compound, system, theory, theoretical bandgap [eV]
Sc₂InN₃, "(001) thin film, about 10 Å thick ({110} on the underlying cubic axes), with Y for the outermost Sc", r2SCAN, 0.81
Li2AgPb, "(110) film, about 9 Å thick, with Na for the outermost Pb", LDA, 0.00